Task: estimate the RPBE on r2SCAN geometries result for a recoiling Ga atom in hexagonal GaN (P63mc) (wurtzite structure, bonded to 4 N, 192-atom cell at 0 K, kicked about 3° off [10-10], 59° from pointing at a bonded neighbour, on a line that passes 0.6 Å from the N atom 3.7 Å ahead, one trajectory after a recoil of 51.4 eV) (remark: not checked against measurements).
Answer: maximum potential energy along the trajectory relative to the perfect crystal 37.76 eV

Q: What does PBEsol on r2SCAN geometries give for a recoiling F atom in AlF3 (α-AlF3 structure, bonded to 2 Al, 176-atom cell at 0 K, kicked along [-0.58 -0.37 0.94 1], 82° from pointing at a bonded neighbour, on a line that passes 0.9 Å from the F atom 2.8 Å ahead, one trajectory after a recoil of 18.8 eV) (remark: not checked against measurements)?
A: The maximum potential energy along the trajectory relative to the perfect crystal is 12.25 eV.

Task: estimate the RPBE on r2SCAN geometries result for a recoiling Sb atom in cubic GaSb (F-43m) (bonded to 4 Ga, 144-atom cell at 0 K, kicked about 3° off [-1-1-1], 3° from pointing at a bonded neighbour, on a line that passes 0.1 Å from the Ga atom 2.6 Å ahead, one trajectory after a recoil of 8.29 eV) (remark: not checked against measurements).
Answer: maximum potential energy along the trajectory relative to the perfect crystal 5.72 eV

Task: estimate the HSE06 on r2SCAN geometries result for a recoiling B atom in cubic BN (F-43m) (bonded to 4 N, 184-atom cell at 0 K, kicked along [0.34 0.92 -1], 49° from pointing at a bonded neighbour, on a line that passes 0.6 Å from the B atom 2.5 Å ahead, one trajectory after a recoil of 74 eV) (remark: not checked against measurements).
Answer: maximum potential energy along the trajectory relative to the perfect crystal 56.44 eV

Q: What does r²SCAN give for a recoiling Mo atom in MoS2 (2H polytype, bonded to 6 S, 150-atom cell at 0 K, at r2SCAN+rVV10's lattice, kicked about 3° off [10-10], 65° from pointing at a bonded neighbour, on a line that passes 1.4 Å from the Mo atom 2.8 Å ahead, one trajectory after a recoil of 51.4 eV) (remark: not checked against measurements)?
A: The maximum potential energy along the trajectory relative to the perfect crystal is 41.30 eV.